Computed values

r2SCAN+U+rVV10 gives the V_{O}× defect in β-zinc molybdate an energy of a vacancy of the most electronegative element of 4.04 eV and a change of the net moment by a vacancy of 2 μB.
r2SCAN predicts that the V_{N}× defect in Sc4HfN5 (scandium hafnium nitride) (Immm, orthorhombic) has an energy of a vacancy of the most electronegative element of 4.41 eV and a change of the net moment by a vacancy of 0.00 μB.
r2SCAN predicts that a neutral O vacancy in Zr6O2N (Pnnm) has an energy of a vacancy of the most electronegative element of 5.81 eV and a change of the net moment by a vacancy of 0.00 μB.
HSE06+D3 predicts that the V_{Te}× defect in Ba2SiTe4 (P21/m, monoclinic) has an energy of a vacancy of the most electronegative element of 1.83 eV and a change of the net moment by a vacancy of 0.00 μB.